Simulation summary

[MACE-MPA-0 (machine-learned potential)] Hg4TeSSe2 (Pm): heat of formation = -0.17 eV per atom
[DFT (PBE)] Mg6CdSn (P4/mmm): heat of formation = -0.10 eV per atom
[DFT (PBE)] Co3Zn2C (P4332): heat of formation = 0.02 eV per atom
[RPBE] YCoC₂ (Amm2) (remark: doubtful: it includes the strain energy of another functional's geometry): heat of formation = -0.41 eV per atom
[vdW-DF-cx] Ga₂AlNAs₂ (Cm): heat of formation = -0.41 eV per atom
[rev-vdW-DF2] Ba₂CdOsO₆ (Fm3̄m): heat of formation = -2.04 eV per atom
[DFT (PBEsol)] TiTa5C6 (P-3m1): heat of formation = -0.73 eV per atom
[DFT (PBEsol)] Au₆GaSi₂ (P6̄2m): heat of formation = 0.05 eV per atom
[PBE+D3(BJ)] NbMoS₃Se (P3m1): heat of formation = -0.99 eV per atom
[DFT-LDA] Ga₂SeS (P6̄m2): heat of formation = -0.69 eV per atom
[DFT (PBE)] MgHg₄O₅ (R3m): heat of formation = -0.63 eV per atom
[DFT (PBE)] CuScSn₂O₆ (R3): heat of formation = -1.83 eV per atom
[MACE-MPA-0 (machine-learned potential)] InAl₃P₃As (Pmm2): heat of formation = -0.48 eV per atom
[r2SCAN meta-GGA] AlBN₂ (P3m1): heat of formation = -1.11 eV per atom
[PBE+D3(BJ)] TiReS₃Se (P3m1): heat of formation = -0.80 eV per atom
[DFT (PBEsol)] In4P2NSb (Cm): heat of formation = -0.01 eV per atom
[DFT-LDA] SiGe₅ (P2₁): heat of formation = 0.15 eV per atom
[SCAN] Sn₉Si₃O₁₆ (C222) (remark: doubtful: it includes the strain energy of another functional's geometry): heat of formation = -1.89 eV per atom
[PET-OMat-S (machine-learned potential)] PbZnTe₂ (R3̄m): heat of formation = -0.28 eV per atom
[DFT (PBE)] Sr₃CaNb₂O₉ (P3̄m1): heat of formation = -2.91 eV per atom
[PBE+D3(BJ)] TiMoSe₂S₂ (P6̄m2): heat of formation = -0.95 eV per atom
[DFT (PBEsol)] CaCd₂S₃ (Cmmm): heat of formation = -0.79 eV per atom
[revPBE+D3(BJ)] Cd₂ZnS₃ (Imm2) (remark: doubtful: it includes the strain energy of another functional's geometry): heat of formation = -0.73 eV per atom
[DFT (PBE)] InAgO (P4/mmm): heat of formation = -0.24 eV per atom